Calculated properties

formula & system & method & remark & result \\
\hline
monoclinic hafnium oxide & pair made of S incorporated on the O sublattice and Sc incorporated on the Hf sublattice, +1 charge state, on the oxygen site with 3 hafnium neighbors between 2.04 and 2.14 Å & r2SCAN meta-GGA & such values missed their lab check & initial-state O 1s BE shift vs. pristine bulk (one atom, 4.8 Å from defect center) 0.42 eV; initial-state O 1s BE shift vs. pristine bulk (one atom, 4.9 Å from defect center) 0.40 eV \\
monoclinic zirconia & pair made of Al incorporated on the Zr sublattice and Hf incorporated on the Zr sublattice, charge state -1 & r2SCAN meta-GGA & such values missed their lab check & initial-state O 1s BE shift vs. pristine bulk (one atom, 1.2 Å from defect center) -0.42 eV; initial-state O 1s BE shift vs. pristine bulk (one atom, 1.3 Å from defect center) -0.45 eV; initial-state O 1s BE shift vs. pristine bulk (one atom, 2.4 Å from defect center) -0.22 eV; initial-state O 1s BE shift vs. pristine bulk (one atom, 2.5 Å from defect center) -0.41 eV; initial-state O 1s BE shift vs. pristine bulk (one atom, 2.6 Å from defect center) -0.12 eV; initial-state O 1s BE shift vs. pristine bulk (one atom, 2.7 Å from defect center) -0.32 eV \\
alpha-quartz germanium dioxide & pair made of Hf incorporated on the Ge sublattice and a vacancy on the Ge sublattice, charge state 0 & r2SCAN meta-GGA & such values missed their lab check & initial-state O 1s BE shift vs. pristine bulk (one atom, 0.9 Å from defect center) -0.83 eV; O 1s E_B(defective) − E_B(pristine), initial state only, single atom, 3rd highest value of 3 kinds of site at 2.5 Å from the defect centre -0.63 eV; initial-state O 1s core-level shift (ΔBE) from pristine bulk for one atom in the shell 2.5 Å from the defect center, ranked 2nd of the shell's 3 site classes by decreasing value -0.54 eV; initial-state O 1s core-level binding-energy shift relative to the perfect crystal (single atom 2.5 Å from the defect center, highest value among 3 inequivalent sites at that distance) 3.87 eV; initial-state Ge 2p BE shift vs. pristine bulk (one atom, 2.6 Å from defect center) -0.27 eV; initial-state O 1s BE shift vs. pristine bulk (one atom, 2.9 Å from defect center) -1.01 eV \\
rhombohedral lanthanum aluminate & pair made of N incorporated on the O sublattice and a vacancy on the O sublattice, charge state +3 & r2SCAN meta-GGA & such values missed their lab check & initial-state O 1s BE shift vs. pristine bulk (one atom, 1.6 Å from defect center) 2.70 eV; initial-state O 1s BE shift vs. pristine bulk (one atom, 2.4 Å from defect center) 0.70 eV; initial-state O 1s BE shift vs. pristine bulk (one atom, 2.8 Å from defect center) 0.83 eV; initial-state O 1s BE shift vs. pristine bulk (one atom, 2.9 Å from defect center) 0.62 eV; initial-state O 1s BE shift vs. pristine bulk (one atom, 3.0 Å from defect center) 0.28 eV; initial-state O 1s BE shift vs. pristine bulk (one atom, 3.2 Å from defect center) 0.67 eV \\